Calculated properties

r2SCAN predicts that Ir3Fe (Pm-3m) has a formation energy of -0.08 eV per atom.